With DFT-r2SCAN, we obtain for NiNbTi₄ (P4/mmm) a reflectance (450 nm) of 49 %, a reflectance (550 nm) of 59 %, a reflectance (633 nm) of 62 % and a reflectance (650 nm) of 63 %.
Calculations on PtNi (P2/m) with DFT-r2SCAN yield a sizes of spin moments (with spin-orbit coupling, Ni) of 0.94 μB, a sizes of spin moments (with spin-orbit coupling, Pt) of 0.29 μB and a net spin moment (with spin-orbit coupling) of 1.15 μB per formula unit.
With DFT-r2SCAN, we obtain for LuCaF₅ (C2/c) a distance to the next valence band of 0.00 eV.
Calculations on calcium pyroniobate (Fd3̄m) with DFT-r2SCAN yield a shear modulus of 101 GPa, a Young's modulus of 248 GPa, a Poisson ratio of 0.23, a density of 4.42 g/cm³, a hydrostatic bulk modulus of 155 GPa and a universal anisotropy index of 0.05. In experiments on Ca2Nb2O7 (P21), the density is 4.39 g/cm³.
With DFT-r2SCAN, we obtain for IrGe₂ (Fm3̄m) an elastic constant (C11) of 187 GPa, an elastic constant (C12) of 143 GPa and an elastic constant (C44) of 27.4 GPa.
Calculations on Na2CaMgBi2 (Pmc21) with r2SCAN shifted to the HSE06 gap + SOC yield a refractive index at 589 nm (along a) of 3.94, a refractive index at 589 nm (along b) of 4.04 and a refractive index at 589 nm (along c) of 4.20.
Calculations on HgLa₂O₂S₂ (P4₂/nmc) with DFT-r2SCAN yield a distance to the next valence band of 0.00 eV.
Calculations on PdTlCsBr₄ (Pmmm) with r2SCAN+rVV10 shifted to the HSE06 gap yield a refractive index at 589 nm (along a) of 1.84, a refractive index at 589 nm (along b) of 2.13 and a refractive index at 589 nm (along c) of 2.07.
Calculations on VTa₂S₆ (Cm) with r2SCAN+rVV10 shifted to the HSE06 gap yield a refractive index at long wavelengths of 3.53, an electronic permittivity of 12.5, a refractive index at 589 nm of 3.03, a birefringence at long wavelengths of 0.753, a birefringence at 589 nm of 0.635 and an onset of direct absorption at 1 per μm of 1.08 eV.
With DFT-r2SCAN, we obtain for GaAu₂Ca₆ (Fmmm) a unscreened plasma energy of free electrons of 3.01 eV, a least unscreened plasma energy over polarisations of 2.31 eV, a lowest plasmon of 10.23 eV, a plasmonic quality −ε1/ε2 at 633 nm of 1.4, a sunlight absorbed by an opaque piece of 30 % and a daylight through a 10 nm film of 52 %.
Calculations on Mo₂W₃Mg₅Sr₁₀O₃₀ (I4/m) with DFT-r2SCAN yield a mean Bader charge (Sr) of 1.64 e, a mean Bader charge (Mg) of 1.76 e, a mean Bader charge (W) of 3.13 e, a mean Bader charge (Mo) of 2.87 e and a mean Bader charge (O) of -1.34 e.
Calculations on ZrTiBi (Cmcm) with DFT-r2SCAN yield a formation energy of -0.26 eV per atom.
Calculations on Ru₂CaC₂ (Fddd) with DFT-r2SCAN yield a mean Bader charge (Ca) of 1.41 e, a mean Bader charge (Ru) of 0.29 e and a mean Bader charge (C) of -0.99 e.
Calculations on PuMnBaO₆ (P3̄1c) with DFT-r2SCAN yield a calculated least direct gap of 0.92 eV and a calculated band gap with spin-orbit coupling of 0.83 eV.
Calculations on BiZrMg₁₄ (Amm2) with DFT-r2SCAN yield an electrons per atom (filled shells, Zr 4d) of 3.8, a band centre from the Fermi level (filled shells, Zr 4d) of -1.37 eV, an electrons per atom (filled shells, Bi 6s) of 1.9, a band centre from the Fermi level (filled shells, Bi 6s) of -11.74 eV, an electrons per atom (filled shells, Bi 6p) of 4.3 and a band centre from the Fermi level (filled shells, Bi 6p) of -3.56 eV.
With r2SCAN+rVV10, we obtain for Sr2In3Bi2 (C2/m) an elastic constant (C11) of 62.0 GPa, an elastic constant (C12) of 31.0 GPa, an elastic constant (C13) of 16.5 GPa, an elastic constant (C22) of 47.0 GPa, an elastic constant (C23) of 31.1 GPa and an elastic constant (C33) of 64.9 GPa.
With DFT-r2SCAN, we obtain for Pd6ZnIn3 (P21/m) a mean Bader charge (Pd) of -0.43 e, a mean Bader charge (Zn) of 0.45 e and a mean Bader charge (In) of 0.71 e.
With DFT-r2SCAN, we obtain for Au4In3Sn3 (Cm) an absorption of a small sphere in water (400 to 700 nm) of 10 μm²/μm³ and an absorption of a small sphere in water (700 to 1350 nm) of 2.5 μm²/μm³.
With r2SCAN+rVV10, we obtain for Nb2SiTe4 (P2/m) (remark: metallic, and in good metals electrons carry most of the heat) a bulk over shear modulus of 1.60, a longitudinal sound speed of 3.33 km/s, a transverse sound speed of 1.95 km/s, a mean sound speed of 2.16 km/s, a Debye temperature of 217 K and a minimum lattice thermal conductivity of 0.46 W/(m K).
Calculations on PuScAcO₆ (P3̄1c) with DFT-r2SCAN yield a magnetisation of 0.17 T.
Calculations on Fe₂TbGe₂ (I4/mmm) with DFT-r2SCAN yield a nearest neighbours (Fe–Ge) of 2.45 Å and a nearest neighbours (Tb–Ge) of 3.04 Å.
Calculations on MnPd5Sn (P4/mmm) with DFT-r2SCAN yield an absorption of a small sphere in water (400 to 700 nm) of 15 μm²/μm³ and an absorption of a small sphere in water (700 to 1350 nm) of 5.6 μm²/μm³.
Calculations on LiV2I6 (C2) with r2SCAN+U+rVV10 yield a nearest neighbours (V–I) of 2.79 Å and a nearest neighbours (Li–I) of 2.92 Å.
Calculations on PdRhSr₂H₆ (I4/mmm) with DFT-r2SCAN yield a mean Bader charge (Sr) of 1.47 e, a mean Bader charge (Rh) of -0.24 e, a mean Bader charge (Pd) of -0.38 e and a mean Bader charge (H) of -0.39 e.